Computed values

| crystal | case | method | remark | result |
|---|---|---|---|---|
| monoclinic CoGe | (001) biaxial strain, ε = -1.6% | PBEsol | - | atomic volume 12.6 A^3/atom |
| L12 Ni$_3$Ge | - | PW91 | doubtful | D(E) averaged from about 0.2 eV below to about 0.2 eV above E$_F$ 0.474 states/eV per atom |